Compound & Space group & Method & Result \\
\hline
tetragonal Ir$_{4}$SrGe$_{6}$ & I$\bar{4}$2m & r²SCAN & D(E$_{F}$) with spin-orbit interaction 0.17 per eV per atom \\
Ca2Pd2Al & C2/c & r²SCAN & elastic stiffness constant C$_{11}$ 112 GPa; elastic stiffness constant C$_{12}$ 45.3 GPa; elastic stiffness constant C$_{13}$ 53.0 GPa; elastic stiffness constant C$_{22}$ 97.0 GPa; elastic stiffness constant C$_{23}$ 45.5 GPa; elastic stiffness constant C$_{33}$ 109 GPa \\